Formula	Method	Remark	Result
amorphous LaNbO4 on 4H-SiC	r²SCAN with hybrid band edges	a learned potential made the glass; this method failed a lab check: barrier for electrons	ΔE$_c$ (barrier for electrons) -0.123 eV
cubic InAs(100)/tetragonal SnO(001)	r²SCAN+rVV10	-	work of separation W$_{sep}$ 0.27 J/m²; shortest distance across the interface 3.29 Å; interfacial dipole 0.43 eV
I4/mcm CuAl2(110) on I4mm Pb2ZrTiO6(110) [perovskite (100)]	r²SCAN+rVV10	this method failed a lab check: work of separation	work of separation W$_{sep}$ 1.42 J/m²
a-Sr$_{0.7}$Y$_{0.3}$O$_{1.15}$/GaN	r²SCAN with hybrid band edges	a learned potential made the glass	ΔE$_v$ (barrier for holes) 0.405 eV
V$_3$Pd/Si(111) metal-semiconductor junction	r2SCAN meta-GGA	-	interface energy -0.27 J/m²
a-Ti$_{0.7}$Mg$_{0.3}$O$_{1.03}$N$_{0.44}$/GaN	dielectric-dependent PBE0	a learned potential made the glass	calculated gate dielectric bandgap 3.474 eV
HfNBr/MoTe$_2$ vdW heterojunction	r²SCAN+rVV10 with HSE06 band edges	this method failed a lab check: barrier for holes	band offset VBM(MoTe$_2$) − VBM(HfNBr) 1.968 eV
film of WC-type ZrTe(10$\bar{1}$0) on tetragonal CuInS$_2$(110)	r²SCAN+rVV10 with HSE06 band edges	this method failed a lab check: a barrier's change between two metals on one substrate	φ$_{Bn}$ 0.41 eV; φ$_{Bp}$ 0.77 eV
ErSi/Si(110) metal-semiconductor junction, with As segregation	r2SCAN meta-GGA	-	interface energy 0.79 J/m²
cubic TiNiSn(110)/zinc-blende ZnTe(110) interface	r²SCAN+rVV10 with HSE06 band edges	-	band offset VBM(TiNiSn) − VBM(ZnTe) 0.70 eV; band offset CBM(TiNiSn) − CBM(ZnTe) -0.74 eV
AlN/Al$_x$Ga$_{1-x}$N (x = 0.3125) heterojunction on a (0001) AlN substrate	HSE06 + SOC	-	band offset CBM(Al$_{0.3125}$Ga$_{0.6875}$N) − CBM(AlN) -1.050 eV; calculated band gap of AlN 5.636 eV; calculated band gap of Al$_{0.3125}$Ga$_{0.6875}$N 3.965 eV
film of orthorhombic TaNi$_3$(010) on stannite Cu$_2$CdGeTe$_4$(001)	r²SCAN+rVV10 with HSE06 band edges	this method failed a lab check: a barrier's change between two metals on one substrate	φ$_{Bn}$ 0.18 eV; φ$_{Bp}$ 0.35 eV